First-principles data

## hydroxylated SiO2(101) in the α-cristobalite phase with 4.9 single (Q³) silanol sites per nm², reaction O-H* + MoOCl4 → O-MoOCl3* + HCl, cell footprint 1.63 nm², gas pressure set to 10 Pa
transition-state theory on rev-vdW-DF2//r2SCAN+rVV10 results
remark: not checked against measurements
Arrhenius activation energy of desorption of the gaseous product (250 °C): 0.35 eV
log10 of the rate constant of desorption of the gaseous product in s⁻¹ (250 °C): 12.5